Calculated properties

Within HSE06 hybrid DFT, a Cl substitutional on O (Cl_O) in a sheet of NiO₂ (1 of 24 replaced) (remark: doubtful) is found to have an ionisation energy of 8.2 eV.
A two-dimensional crystal of Zr₂Hf₃S₅Se₅ (Cm, monoclinic) (2-layer-thick film) was studied in rev-vdW-DF2, where its ionisation energy equals 5.9 eV.
Within HSEsol, a Ga₂O₃(010) slab (Pbcn, orthorhombic) (10.0 Å thick film) is found to have an ionisation energy of 7.8 eV.
an ordered Ba₀.₅Ca₀.₅As(112̄0) slab (P6̄m2, hexagonal) (9.5 Å thick film) was studied in HSE06 hybrid DFT, where its ionisation energy equals 2.8 eV.
Within vdW-DF, a TiBaO₃(001) slab (P2₁/m, monoclinic) (18.9 Å thick film) is found to have an ionisation energy of 4.9 eV.
a TiCaF₆(001) slab (Fm3̄m, cubic) (8.2 Å thick film) was studied in SOGGA, where its ionisation energy equals 9.4 eV.
The (010) surface of KCO2H (Cmcm) (10.2 Å film) was studied in DFT (PBEsol), where its ionisation energy equals 6.2 eV.
Within HISS, an Al₄GaAs₃Sb₂(100) slab (I4̄m2, tetragonal) (8.3 Å thick film) is found to have an ionisation energy of 5.6 eV.
Within TM, the (010) surface of MgCdSeTe (Cc) (13.2 Å film) is found to have an ionisation energy of 5.8 eV.
The (010) surface of Mg2CdTe3 (Cc) (13.7 Å film) was studied in TASK, where its ionisation energy equals 6.1 eV.
Within r2SCAN meta-GGA, a GaCdAgTe₃(010) slab (Cm, monoclinic) (8.9 Å thick film) is found to have an ionisation energy of 5.4 eV.
The (11-20) surface of Pb2STe (R3m) (12.8 Å film) was studied in r2SCAN+rVV10+SOC, where its ionisation energy equals 4.8 eV.
A two-dimensional crystal of ordered SnS₁.₅Se₀.₅ (C2/m, monoclinic) (2-layer-thick film) was studied in DFT-LDA, where its ionisation energy equals 6.3 eV.
A two-dimensional crystal of PtSnO₄ (C2/m, monoclinic) (3-layer-thick film) was studied in sX-LDA, where its ionisation energy equals 9.3 eV.
The (10-10) surface of NiAs-type BaO (P63/mmc) (9.7 Å film) was studied in HSE06 hybrid DFT, where its ionisation energy equals 2.4 eV. In experiments on BaO (Fm-3m), the ionisation energy is 5 eV (photoemission threshold).
Within TASK, a sheet of YGaI4 (C2/m) (3 layers) is found to have an ionisation energy of 5.4 eV.
A two-dimensional crystal of PtSnS₂Se₂ (Cm, monoclinic) (1L) was studied in optB86b-vdW (remark: doubtful), where its ionisation energy equals 5.5 eV.
Within HSE06 hybrid DFT, the (100) surface of Mg2Cd3Te5 (C2) (15.3 Å film) is found to have an ionisation energy of 5.8 eV.
A two-dimensional crystal of InAsS₃ was studied in DFT-LDA, where its ionisation energy equals 5.9 eV.
Within DFT (PBEsol), a SrHSBr(112̄0) slab (P6₃mc, hexagonal) (11.7 Å thick film) is found to have an ionisation energy of 5.8 eV.
a Ge₅Si(110) slab (C2/m, monoclinic) (slab thickness 7.6 Å, H-passivated) was studied in HSEsol, where its ionisation energy equals 5.2 eV.
The (110) surface of Li2ZnGeO4 (Pmn21) (8.2 Å film) was studied in HISS, where its ionisation energy equals 7.7 eV.
an AlRu₂LaO₆(010) slab (Pmn2₁, orthorhombic) (11.1 Å thick film) was studied in HSE06 hybrid DFT, where its ionisation energy equals 3.8 eV.
A two-dimensional crystal of Hg₄TeSO₈ (P2, monoclinic) (2-layer-thick film) was studied in HSE06@PBE (remark: doubtful), where its ionisation energy equals 9.0 eV.
The (11-20) surface of Li2HCl (R-3m) (11.6 Å film) was studied in HSE06@PBE, where its ionisation energy equals 6.1 eV.
Within BEEF-vdW, a PdLiRbF₆(112̄0) slab (P312, trigonal) (10.5 Å thick film) is found to have an ionisation energy of 7.5 eV.
Within TPSS, a two-dimensional crystal of SnTeS₄ (Pmn2₁, orthorhombic) (4-layer-thick film) is found to have an ionisation energy of 5.9 eV.
a CuLaMgP₂(112̄0) slab (P3m1, trigonal) (6.2 Å thick film) was studied in DFT (PBEsol), where its ionisation energy equals 3.9 eV.
a MoBaSbO₆(112̄0) slab (P312, trigonal) (10.8 Å thick film) was studied in r2SCAN-L, where its ionisation energy equals 6.4 eV.
a thenardite-type Cd₂SiO₄(001) slab (14.8 Å thick film) was studied in r2SCAN+D3(BJ)-ATM, where its ionisation energy equals 7.0 eV.
Within vdW-DF2, a NiCs₂Cl₅(100) slab (I4mm, tetragonal) (18.0 Å thick film) is found to have an ionisation energy of 6.6 eV.
Within DFT (PBEsol), a Hg₃CdMgS₅(112̄0) slab (R3m, rhombohedral) (8.3 Å thick film) is found to have an ionisation energy of 5.8 eV.